Simulation summary

Formula; Theory; Remark; Result
C2/m TaAs₂(100)/Pnma GeSe(100) interface; r2SCAN+rVV10; this method failed a lab check: work of separation; work of separation 0.73 J/m^2
Pm3̄m MgPd(100)/Pnnm Pd₂B(010) interface; r2SCAN+rVV10; -; "work of separation 3.31 J/m^2; shortest interatomic distance across the interface 2.08 Å; junction contact potential 0.00 eV"
P6₃/mmc PtSb(101̄0)/Pnnm InS(100) interface; r2SCAN+rVV10; this method failed a lab check: work of separation; work of separation 0.53 J/m^2
P6₃/mmc V₂AlC(101̄0)/C2/m SrBi₂O₄(100) interface; r2SCAN+rVV10; this method failed a lab check: work of separation; work of separation 0.79 J/m^2